First-principles data

Crystal	Symmetry	Method	Result
La2Ru3Pt	No. 166	PBEsol	lowest zone-center optical phonon frequency (negative if imaginary) 82.67 cm^-1
La2Mn2O3Te2	No. 139	MACE-MPA-0 (machine-learned potential)	average volume per atom 20.3 A^3/atom
Ga2BSb3	No. 156	PBEsol	electronic DOS in a window of about ±0.2 eV centered on the Fermi energy 0.047 states/eV per atom; shear modulus (VRH average) 37.66 GPa; isotropic Young's modulus in the Voigt–Reuss–Hill (VRH) scheme 94.01 GPa; stiffness matrix element C11 111.6 GPa; stiffness matrix element C12 36.12 GPa; stiffness matrix element C13 31.74 GPa
HfRh4Zn2Al	No. 123	PBEsol	stiffness matrix element C33 298.0 GPa; stiffness matrix element C44 108.3 GPa; Hill-averaged Poisson ratio 0.307; vL (polycrystal) 5.435 km s⁻¹; isotropic aggregate VS 2.868 km s⁻¹; elastic-constant Debye temperature TD 396.3 K